Simulation summary

| Crystal | Space group | System | Functional | Remark | Top optical phonon [cm-1] |
|---|---|---|---|---|---|
| rock-salt TiC | Fm-3m | - | DFT (PBEsol) | without LO-TO splitting | 542 |
| ZnSiN2 | P-6m2 | - | PET-OMAD-S (machine-learned potential) | without LO-TO splitting | 642 |
| NbSe2 | - | sheet | DFT (PBEsol) | without LO-TO splitting | 295 |
| LiInO2 | I41/amd | (001) in-plane biaxial strain of -1.2% | PBE+D3 | without LO-TO splitting | 560 |